Simulation summary

underdense amorphous InGaZnO4 of density 5.53 g/cm³, O atom (bonded to 2 In and 1 Ga; 2.87 Å from the defect) at interstitial H (charge -1; as a hydroxyl; nearest metals Ga at 2.6 Å, Ga at 2.7 Å, Zn at 2.8 Å, In at 2.9 Å and In at 3.0 Å) / HSE06 on r2SCAN geometries (remark: such values missed their lab check; a learned potential made the glass; metals trap two of the electrons, and in HSE06 such forms are almost never as stable as charge +1; includes a lasting rearrangement of the glass) / ¹⁷O quadrupole coupling constant (C_Q) 5.14 MHz
gas-phase EI fragmentation AuCl(NH3) + e⁻ → [Au(NH3)]⁺ + Cl + 2e⁻ / r2SCAN-D4//ωB97X-D3(BJ) (remark: not checked against measurements) / thermochemical onset at 0 K 11.40 eV
OH-terminated amorphous Ta2O5 (4.7 OH nm⁻²), MoF6 adsorbed, simulation cell cross-section 1.27 nm² / transition-state theory on ωB97M-V//r2SCAN+rVV10 (remark: not checked against measurements; includes a surface proton's move; one patch of a glass that a learned potential made; the slab has a lower form) / activation energy of non-dissociative desorption at 250 °C (Arrhenius) 1.43 eV / log10 of the molecular desorption rate constant in s⁻¹ at 150 °C 0.9 / log10 of the molecular desorption rate constant in s⁻¹ at 250 °C 4.2 / log10 of the molecular desorption rate constant in s⁻¹ at 350 °C 6.4 / log10 of the molecular desorption rate constant in s⁻¹ at 450 °C 7.9
gas-phase reaction V(OEt)4 → V(OEt)3 + OEt / a collision-limit estimate on r2SCAN-D4//PBE0-D3(BJ) (remark: not checked against measurements) / log10(k∞,max/s⁻¹) at 200 °C -18.5 / log10(k∞,max/s⁻¹) at 300 °C -11.6 / log10(k∞,max/s⁻¹) at 400 °C -6.7